* amorphous In-Ga oxide (In:Ga = 1:5), O atom (of a hydroxyl; neighbours Ga at 1.95 Å (which has 4 O), Ga at 2.24 Å (5 O), In at 2.24 Å (6 O); H at 0.995 Å; 0.99 Å from the defect) at interstitial H (charge +1; as a hydroxyl; nearest metals Ga at 2.4 Å, Ga at 2.5 Å, Ga at 2.6 Å, In at 2.8 Å and Ga at 2.8 Å): LAK with a full core hole on r²SCAN geometries (remark: such values missed their lab check; a learned potential made the glass) shift of the onset of the O K-edge absorption (relative to the same atom without the defect) 2.07 eV, shift of the centroid of the O K-edge absorption (relative to the same atom without the defect) 1.26 eV
* a-InGaZnO4 with OH coverage of 6.9 nm⁻², N atom (in C11H24N3Zr; bonded to H, 2 C and Zr; donating an H bond to O) of reacted ZrCp(NMe2)3 (turned into C11H24N3Zr (with H from the slab, on Ga and O)), adsorbate coverage of 0.86 per nm²: HSE06 ΔSCF on r²SCAN+rVV10 geometries (remark: not checked against measurements; one small patch, and a learned potential made the glass; the surface is metastable, as it has a lower form; other products may be lower) core-level N 1s binding-energy shift (relative to N bonded to 2 C and Zr in gaseous ZrCp(NMe2)3, a mean over 3 such atoms) 1.91 eV
* the gas-phase protolysis TiF4 + CH3CH2OH → Ti(CH3CH2O)F3 + HF: ωB97M-V//ωB97X-D3(BJ) (remark: this method missed its lab check on transition metals' reaction enthalpies) reaction enthalpy at 298 K 19.8 kJ/mol, Gibbs energy of reaction at 100 °C and 1 bar 19.0 kJ/mol, Gibbs energy of reaction at 200 °C and 1 bar 19.8 kJ/mol, Gibbs energy of reaction at 300 °C and 1 bar 20.5 kJ/mol, Gibbs energy of reaction at 400 °C and 1 bar 21.3 kJ/mol
* short-circuited Mo(110)/Hf0.5Zr0.5O2(001)/Mo(110) capacitor with a polar Pca2_1 film, 8 cation planes thick, ordered alloy, bcc Mo strained to fit the film, abrupt single-domain model, polarization counted from cubic fluorite, with Mo in place of all the outermost cations and 1 O added for each outermost cation at its top interface, polarized toward the top interface: LDA on r²SCAN+rVV10 geometries (remark: not checked against measurements) shift of the top interface's electron barrier from the stoichiometric interface's 0.74 eV
* InAl3As4 (P-43m), interstitial Ru, an ordered alloy: r²SCAN with HSE06 band edges (remark: a lower state may be missing; a charge may not be stable) lowest stable charge -2 e
* amorphous indium gallium zinc oxide with an atomic ratio of In:Ga:Zn = 2:1:3, O atom (bonded to 1 In and 3 Zn; 3.32 Å from the defect) at an O vacancy (charge 0; the missing O was bonded to 2 In and 1 Zn; nearest metals In at 1.7 Å, In at 2.2 Å, Zn at 2.4 Å, In at 3.0 Å and In at 3.1 Å): r²SCAN (remark: such values missed their lab check; a learned potential made the glass) quadrupole coupling C_Q of ¹⁷O -1.75 MHz, field-gradient asymmetry η 0.44
* solid W(iPr-amd)(C5Me5)(C3H9NSi) (C3H9NSi has SMILES C[Si](C)(C)[N-2]), molecular crystal, space group P21/c, 8 formula units per primitive cell: r²SCAN-D4//rev-vdW-DF2 (remark: the same calculation in rev-vdW-DF2 missed its lab check on differences between like compounds) static sublimation energy (no vibrations) 123.5 kJ/mol, sublimation enthalpy at 298 K (estimated as the static energy minus 2RT) 118.5 kJ/mol, D4 dispersion part of the static sublimation energy 85.5 kJ/mol
* perovskite SrZrO3 with 1 Cd for Sr in 8 formula units, stress-free, space group Pm, pseudocubic axes a ≤ b ≤ c: LDA (remark: not checked against measurements; includes local shifts around the defects) mean polar displacement of Zr along a 0.015 Å, mean polar displacement of Zr along b 0.004 Å, mean polar displacement of Zr along c 0.000 Å
* gallium(III) nitride (P63mc), decohesion at a (10-10) layer of interstitial hydrogen atoms, wurtzite phase, H areal density 12.09 nm⁻², i.e. 2 per in-plane primitive cell, no net charge, cleavage between atomic layers separated by 1.84 Å, mixed Ga/N termination on each side: r²SCAN (remark: the guests' form in the crystal is probably only metastable) traction (at a rigid opening of 2.2 Å) 2.34 GPa
* α-cristobalite SiO2 (101) with a trimethylsiloxy grafting density of 2.4 nm⁻² and a surface OH density of 2.4 nm⁻², C atom (in a molecule with no bond to the surface; bonded to N and 3 C; one of 2 alike) of intact adsorbed Mo(NtBu)2(NMe2)2, adsorbate coverage of 0.61 per nm²: PBEsol ΔSCF on r²SCAN+rVV10 geometries (remark: its lab check passed, but had no case like this; one of several forms of this termination) core-level C 1s binding energy (from the vacuum level of the adsorbate-free surface, calibrated to one measured line) 290.38 eV
* V_Ga near the interface of Si3N4 on the polar faces of Al0.25Ga0.75N, 0.7 Å into the Al0.25Ga0.75N from interface 1, the metal face, (0001), of Al0.25Ga0.75N against Si3N4, site bonded to 4 N: TASK (remark: one site in one model; the same calculation in HSE06 missed its lab check) transition level above valence band of Al0.25Ga0.75N (-1/-2) 1.80 eV, transition level above valence band of Al0.25Ga0.75N (-2/-3) 2.35 eV
* a-Ga-Zn-O (cation ratio Ga:Zn = 1:1), Ga atom (bonded to 5 O; 2.57 Å from the defect) at interstitial H (charge +1; as a hydroxyl; nearest metals Zn at 2.3 Å, Ga at 2.6 Å, Ga at 2.6 Å, Zn at 2.6 Å and Zn at 2.7 Å): LAK on r²SCAN geometries (remark: such values missed their lab check; a learned potential made the glass) quadrupole coupling C_Q of ⁷¹Ga 14.3 MHz
* clean Si(001)-2×1, strained by +1.5% in its plane, neutral P atom on Si's site, slab area 2.44 nm² per cell: HSE06-D3(BJ)//r²SCAN+rVV10 (remark: its electronic state is in doubt; its k-points omit Γ, so the gap may be too wide; the reference's carrier lies at the surface, so it depends on that one's depth) computed gap of the thin slab with its surface states (with P in the sixth atomic layer) 0.15 eV, highest occupied level of the slab (with P in the sixth atomic layer, relative to vacuum) -4.89 eV, lowest unoccupied level of the slab (with P in the sixth atomic layer, relative to vacuum) -4.74 eV, computed gap of the thin slab with its surface states (with P in the ninth atomic layer) 0.14 eV, highest occupied level of the slab (with P in the ninth atomic layer, relative to vacuum) -4.88 eV, lowest unoccupied level of the slab (with P in the ninth atomic layer, relative to vacuum) -4.74 eV
* single Zn adatom at a square-microfacet (A-type) step on the Au(111) surface: transition-state theory on PBEsol with r²SCAN+rVV10's prefactor (remark: the same calculation in r2SCAN+rVV10 missed its lab check on barriers; only a scale, as the barrier is under 3 kT) rate per path of hopping on the terrace (250 °C) 1.4e+11 s⁻¹, rate per path of hopping on the terrace (400 °C) 2.5e+11 s⁻¹
* substitutional Ta on the S site in freestanding 2H-WS2 monolayer: HSE06 highest stable charge 1 e, lowest stable charge 0.00 e
* gaseous Mg(iPr)2⁻, doublet, anion of: diisopropylmagnesium: ωB97X-D3(BJ) Hirshfeld charge on the Mg atom 0.06 e, Hirshfeld charge on each isopropyl ligand -0.53 e, Hirshfeld spin population on the Mg atom 0.76, Hirshfeld spin population on each isopropyl ligand 0.12